Computed values

Calculations on the reaction B-N + H2 → B-H + H-N of one molecule with one B-N bond in a-SiBCN containing 8 at.% H (Si28B24N54C8H10 cell) (at one 1.4 Å bond picked as typical, with the attacked B bonded to 2 N and 1 C, and the leaving N to 1 H, 1 B and 1 Si at angles of 120° and 123° to the bond) with PBE0-D3(BJ) on r²SCAN+rVV10 geometries (remark: the same calculation in r2SCAN+rVV10 missed its lab check on reaction energies; the glass is a bond-switching model; this glass's gap and easiest reactions may be those of defects; the attacked bond doesn't fully break) yield a reaction energy relative to the gas-phase molecule and the pristine glass (negative = exothermic) of 0.47 eV.
With CCSD(T)//ωB97X-D3(BJ), we obtain for gaseous PdCl (name: palladium monochloride) (remark: not checked against measurements) a vertical ionisation energy (VIE) of 9.82 eV, an ionization energy (adiabatic) of 9.77 eV, an E(neutral) − E(anion) with both at the neutral equilibrium geometry of 2.08 eV, an EA_ad of 2.07 eV and a vertical electron detachment energy of the anion of 2.12 eV.
Calculations on the gas-phase dissociative ionization e⁻ + InO2 → InO + O⁺ + 2 e⁻ with CCSD(T)//ωB97X-D3(BJ) (remark: not checked against measurements) yield a 0 K thermochemical threshold energy of 15.94 eV.
With HSE06 (relaxed in HSE06), we obtain for Cl on O's site in amorphous In-Ga-Zn oxide (In:Ga:Zn = 2:1:1) (at an O site originally bonded to Ga at 1.87 Å, Zn at 2.00 Å, In at 2.06 Å, Zn at 2.09 Å, Fermi level at the conduction band minimum, against ½Cl2 and ½O2) (remark: a learned potential made the glass; not checked against measurements; one site in one model; may include the glass's own relaxation) a formation energy in charge state +1 of 2.48 eV and a formation energy in charge state -1 of 3.63 eV.
With r²SCAN-D4//ωB97X-D3(BJ), we obtain for the gas-phase dissociation ZnCpCl → ZnCp + Cl (remark: not checked against measurements) a bond cleavage energy at 0 K of 4.33 eV.
Calculations on a surface C atom (bonded to 3 H, and to C of the adsorbate; 1.2 Å below the adsorbate-free surface's top heavy atom) beside reacted tBuCOOH (turned into C6H13O2 (with CH3 from the slab, on Si)) on α-cristobalite SiO2(101) slab terminated by 2.4 Me3SiO and 2.4 OH groups per nm² of surface (coverage 0.61 per nm²) with PBEsol ΔSCF on r²SCAN+rVV10 geometries (remark: its lab check passed, but had no case like this; one of several forms of this termination; other products may be lower) yield a binding energy Eb of the carbon 1s level with respect to the vacuum level of the surface without adsorbates (calibrated to one measured line) of 289.49 eV.
Calculations on the gas-phase dissociation YMe2 → YMe + CH3 with B2GP-PLYP-D3(BJ)//ωB97X-D3(BJ) (remark: not checked against measurements) yield a bond cleavage energy at 0 K of 2.32 eV.
Calculations on the reaction Al(N(CH3)2)2* → Al(N(CH3)2)* + N(CH3)2* on Al-terminated θ-CuAl2(001) with rev-vdW-DF2 (remark: this method missed its lab check; the surface itself rearranges) yield an activation energy from the adsorbed reactant of 0.76 eV.
With PW6B95-D3(BJ)//ωB97X-D3(BJ), we obtain for the initial complex formed by AlF3 and SiH4 en route to Al(SiH3)F2 and HF via gas-phase silylation (singlet) (remark: not checked against measurements) an enthalpy minus the summed enthalpies of the isolated reactants, all at 298 K of -34.7 kJ mol⁻¹.
With r²SCAN ΔSCF, we obtain for a Zn atom (neighbours O at 1.97, 2.01 and 2.01 Å; H at 1.80 Å; nearest metal Ga at 2.78 Å; 1.8 Å from the defect) at an O vacancy holding one H (charge +1; as H on metal; the missing O was bonded to 1 In, 1 Ga and 1 Zn; nearest metals Ga at 1.8 Å, Zn at 1.9 Å, In at 2.2 Å, Zn at 3.2 Å and Ga at 3.2 Å) in InGaZnO4 quenched into the amorphous state at 270 K ps⁻¹ (remark: not checked against measurements; a learned potential made the glass; without the cell's charged background, about 0.2 eV higher per unit of positive charge) a Zn 2p core-level shift (CLS) from the mean Zn binding energy in the pristine film of 0.44 eV.
With optB88-vdW//rev-vdW-DF2, we obtain for MoOCl3* → MoCl3* + O* on the Si-terminated (10-11) surface of hexagonal MoSi2 (remark: this method puts whole depositions too far uphill; the surface itself rearranges) a ΔEr (each adsorbed species calculated separately) of -0.14 eV.
Calculations on gaseous SeMe(NHtBu) with PBE0-D3(BJ) yield a μ of 0.78 D, a highest occupied molecular orbital eigenvalue, ε_HOMO of -6.11 eV, a theoretical H-L gap of 5.87 eV, a zero-point vibrational energy (ZPVE) of 461.6 kJ mol⁻¹, a standard molar entropy at 298 K of 411 J/(mol K) and a harmonic IR peak position of the most intense band of 3118 cm^-1.
With harmonic transition-state theory on r²SCAN+rVV10//rev-vdW-DF2, we obtain for CH3CH2CH2* dissociation to CH3CH2CH* + H* at the (111) surface of iridium (remark: the same calculation in rev-vdW-DF2 missed its lab check on barriers) a decadic logarithm of the forward rate coefficient in s⁻¹ at 200 °C of 11.6, a decadic logarithm of the forward rate coefficient in s⁻¹ at 300 °C of 11.9, a decadic logarithm of the forward rate coefficient in s⁻¹ at 400 °C of 12.0 and a log10 of the reverse reaction rate per site in s⁻¹ at unit coverages and 300 °C of 8.3.
Calculations on CH2CHCHO on Ru(0001) with detailed balance with unit sticking on RPBE//rev-vdW-DF2 (remark: the same calculation in rev-vdW-DF2 missed its lab check on binding energies) yield a log10 k_des(200 °C) in s⁻¹ of 7.2, a log10 k_des(300 °C) in s⁻¹ of 9.1 and a log10 k_des(400 °C) in s⁻¹ of 10.4.
With HISS, we obtain for defect complex V_O + 2 F near the heterointerface of an amorphous SiO2 film on amorphous InGaZnO4 (0.3 Å into the amorphous SiO2 from interface 1) (remark: one site in one model; shallow levels aren't counted) an equilibrium charge state for EF = E_VBM of a-InGaZnO4 of 2 e and a q at EF = E_CBM of amorphous InGaZnO4 of 0.00 e.
With PBEsol ΔSCF on r²SCAN+rVV10 geometries, we obtain for a surface Hf atom (bonded to 6 O, and to Cl of the adsorbate; 1.4 Å below the adsorbate-free surface's top heavy atom; one of 3 alike) beside intact adsorbed TiCl4 on clean monoclinic HfO2(-111) slab (coverage 0.76 per nm²) (remark: its lab check passed, but had no case like this; its calibration, in a metal, may not carry over; less sure for a transition metal in a compound) a binding energy Eb of the hafnium 4f7/2 level with respect to the vacuum level of the surface without adsorbates (calibrated to one measured line) of 21.36 eV.
With rev-vdW-DF2//r²SCAN+rVV10, we obtain for the reaction H2O(g) → O(surface) + H2(g) on O-covered Al(111) at a coverage of 4.8 O atoms/nm², starting from the clean surface (0.83 nm² cell) (remark: r2SCAN+rVV10 missed its lab check) a mean differential reaction energy over the range from zero to this coverage of -2.20 eV.
Calculations on the gas-phase dissociation 2-C4F6 → CF3CC + CF3 (parent molecule: hexafluoro-2-butyne) with r²SCAN-D4//ωB97X-D3(BJ) (remark: not checked against measurements) yield a bond cleavage energy at 0 K of 5.08 eV.
Calculations on aluminum incorporated on the boron sublattice in h-BN (at the measured lattice, charge 0, atom: B with 3 N at 1.43 to 1.50 Å, 2.7 Å from the defect) with HSE06 ΔSCF on r²SCAN geometries (remark: such values missed their lab check, which had only other elements) yield a B 1s core-level binding energy shift from the defect-free crystal of 0.77 eV.
Calculations on an additional aluminum atom in the amorphous Si2N2O matrix (charge +1, mean over cells' lowest sites) with r2SCAN meta-GGA (remark: a learned potential made the glass; the guest binds to a flaw of the glass in some cells) yield a Bader charge on the Al atom of 2.58 e and a net spin magnetization of 0 μB.
With rev-vdW-DF2, we obtain for RuF4 adsorbed on the CH3-precovered Al-terminated RuAl(100) surface (5.6 CH3/nm²) (1.07 nm² cell) (remark: the layer rearranges into a higher form than its reference, and a lower one may exist) a shortest Ru–Al bond length between adsorbate and surface of 2.64 Å, a minimum Ru(ads)-Ru(surf) bond distance of 2.99 Å, a shortest F–Al bond length between adsorbate and surface of 1.78 Å and a longest Ru–F bond in the adsorbed species of 2.09 Å.
Calculations on an aluminum–vacancy defect pair (Al_Si–V_Si) in diamond cubic Si (charge -2, spin 1/2, about C2h symmetry, nucleus: Si with 3 Si at 2.35 to 2.41 Å and 1 Al at 2.70 Å, 3.62 Å from the atom with the most spin, mean of 2 alike) with HSE06 hybrid DFT yield a Voronoi atomic spin population ρ of -0.003 electrons, a s-projected spin magnetization within the atom's PAW sphere of -0.002 electrons and a l = 1 component of the spin population in the atom's PAW sphere of -0.001 electrons.
Calculations on the CH3C + O → CH2C + OH reaction with all species adsorbed on Mo(110) with harmonic transition-state theory on RPBE//rev-vdW-DF2 yield a lg(kf/s⁻¹) at 200 °C, site-normalised, unit coverages of -4.9, a lg(kf/s⁻¹) at 300 °C, site-normalised, unit coverages of -1.9, a lg(kf/s⁻¹) at 400 °C, site-normalised, unit coverages of 0.2 and a log10 of the reverse reaction rate per site in s⁻¹ at unit coverages and 300 °C of 8.9.
Calculations on SiH2CH3* → CH3* + SiH2* over Ni-terminated δ-Ni2Si (100) (b < a < c) with rev-vdW-DF2 yield a carbon-silicon distance in the activated complex (bond being broken) of 2.79 Å, an imaginary frequency of the transition state (magnitude, rigid slab) of 124 cm^-1, a net Bader charge on the adsorbate in the activated complex of 0.13 e and a ZPE difference between transition state and initial state of -0.05 eV.